Q: What does HSE06 on r2SCAN geometries give for a Zn atom (bonded to 4 O; 3.92 Å from the defect) at an O vacancy holding one H (charge +1; as H on metal; the missing O was bonded to 1 In, 1 Ga and 2 Zn; nearest metals Ga at 2.0 Å, Zn at 2.2 Å, Zn at 2.4 Å, In at 3.0 Å and Ga at 3.1 Å) in InGaZnO4 in the amorphous state (remark: such values missed their lab check; a learned potential made the glass)?
A: The ⁶⁷Zn NQCC (C_Q) is 28.4 MHz.

Task: estimate the HSE06 on r2SCAN geometries result for a Zn atom (bonded to 4 O; 3.52 Å from the defect) at an O vacancy holding one H (charge -1; as H on metal; the missing O was bonded to 4 Zn; nearest metals Zn at 1.7 Å, Zn at 2.1 Å, Zn at 2.2 Å, Zn at 2.7 Å and Ga at 3.1 Å) in amorphous Ga-Zn-O with Ga:Zn = 1:5 (remark: such values missed their lab check; a learned potential made the glass; it may ionize in a larger cell; metals trap two of the electrons, and in HSE06 such forms are almost never as stable as charge +1).
Answer: ⁶⁷Zn NQCC (C_Q) 18.2 MHz

Q: What does HSE06 on r2SCAN geometries give for a Zn atom (bonded to 4 O at 1.96 to 2.10 Å) in amorphous In-Ga-Zn oxide (In:Ga:Zn = 2:1:2) (defect-free, quenched sample 2) (remark: such values missed their lab check; a learned potential made the glass)?
A: The ⁶⁷Zn NQCC (C_Q) is 30.2 MHz.

Task: estimate the HSE06 on r2SCAN geometries result for a Zn atom (bonded to 4 O; 2.62 Å from the defect) at interstitial H (charge -1; as H on metal; nearest metals Zn at 1.6 Å, Ga at 2.6 Å, Zn at 2.6 Å, Zn at 3.0 Å and Ga at 3.1 Å) in amorphous Ga-Zn-O with Ga:Zn = 1:1 (remark: such values missed their lab check; a learned potential made the glass; usually not the lowest form at this charge).
Answer: ⁶⁷Zn NQCC (C_Q) 14.7 MHz